Computed values

| Formula | System | Functional | Remark | O K-edge σ_abs at peak 1 of 4 [Mb] | O K-edge XANES peak height (absolute cross section, 2nd of 4 peaks) [Mb] | O K-edge XAS peak height (absolute cross section, 3rd of 4 peaks) [Mb] | Photoabsorption cross-section σ at O K-edge peak 4 of 4 [Mb] |
|---|---|---|---|---|---|---|---|
| amorphous In-Ga-Zn oxide (In:Ga:Zn = 2:1:3) | O atom (neighbours Zn at 1.92 Å (which has 4 O), Ga at 2.07 Å (5 O), Zn at 2.24 Å (5 O), In at 2.30 Å (5 O), In at 2.34 Å (5 O); 2.88 Å from the defect) at an O vacancy (charge +2; the missing O was bonded to 3 In and 1 Zn; nearest metals In at 2.3 Å, In at 2.3 Å, In at 2.4 Å, Zn at 2.8 Å and Zn at 3.3 Å), 1 eV broadening, energy scale calibrated to ZnO's measured peak | r²SCAN with a full core hole | not checked against measurements; a learned potential made the glass | 0.99 | 0.88 | 0.73 | 0.35 |